Simulation summary

amorphous phase of In-Ga-Zn-O with 4:2:3 cation stoichiometry, Zn atom (bonded to 4 O; 3.11 Å from the defect) at an O vacancy (charge +2; the missing O was bonded to 1 In, 2 Ga and 1 Zn; nearest metals In at 2.2 Å, Ga at 2.2 Å, Ga at 2.4 Å, Zn at 3.1 Å and Ga at 3.2 Å) by r2SCAN (remark: such values missed their lab check; a learned potential made the glass; the structure isn't a minimum in HSE06) → ⁶⁷Zn NQCC (C_Q) 23.3 MHz, quadrupolar asymmetry parameter ηQ 0.85